Computed values

Task: estimate the binary-encounter-Bethe (BEB) theory on G0W0 levels//ωB97X-D3(BJ) result for gaseous Zn(OiPr)2 (name: diisopropoxozinc) (remark: not checked against measurements).
Answer: electron energy at which the ionization cross section peaks 83 eV

Task: estimate the binary-encounter-Bethe (BEB) theory on G0W0 levels//ωB97X-D3(BJ) result for gaseous Zn(O2CH) (name: (formato)zinc) (remark: not checked against measurements).
Answer: electron energy at which the ionization cross section peaks 98 eV

Task: estimate the binary-encounter-Bethe (BEB) theory on G0W0 levels//ωB97X-D3(BJ) result for gaseous SiEt2Cl2 (name: dichlorodiethylsilane) (remark: not checked against measurements).
Answer: electron energy at which the ionization cross section peaks 70 eV

Q: What does binary-encounter-Bethe (BEB) theory on G0W0 levels//ωB97X-D3(BJ) give for gaseous SiH3(OMe) (name: methoxysilane) (remark: not checked against measurements)?
A: The electron energy at which the ionization cross section peaks is 74 eV.